Simulation summary

Q: What does GGA-PBEsol give for Au$_{5}$Ta (#12)?
A: The density of states within about 0.2 eV of the Fermi energy is 0.407 states/eV per atom, the G$_{VRH}$ is 35.66 GPa, the Young's modulus (Voigt–Reuss–Hill average) is 100.4 GPa, the ν$_{H}$ is 0.408, the longitudinal wave velocity of the polycrystalline aggregate is 3.483 km/s and the polycrystalline shear wave velocity is 1.376 km/s.